First-principles data

Sc substituting for one Rh atom at a depth of 4.3 Å in Rh(111) was studied in rev-vdW-DF2, where its signed vertical distance of Sc above the clean slab's top atoms equals -4.32 angstrom, its Sc off-centering distance equals 0.02 angstrom, its nearest-neighbor Sc–Rh distance equals 2.69 angstrom, its q_Bader(Sc) equals 1.43 e and its greatest distance moved by a host atom equals 0.08 angstrom.

a single Sc_Si substitutional defect in the first atomic layer of CsCl-type RuSi(110) with mixed Ru/Si termination was studied in rev-vdW-DF2, where its signed vertical distance of Sc above the clean slab's top atoms equals 0.29 angstrom, its Sc off-centering distance equals 0.29 angstrom, its nearest-neighbor Sc–Ru distance equals 2.71 angstrom, its nearest-neighbor Sc–Si distance equals 2.88 angstrom, its q_Bader(Sc) equals 1.41 e and its greatest distance moved by a host atom equals 0.17 angstrom.